First-principles data

| Crystal | Theory | Remark | Calculated Tauc optical gap [eV] |
|---|---|---|---|
| amorphous Se₀.₆₃Ge₀.₃₂S₀.₀₅ | r2SCAN with HSE06's shift | a learned potential made the glass; this method failed a lab check: Tauc gap, between like materials | 1.453 |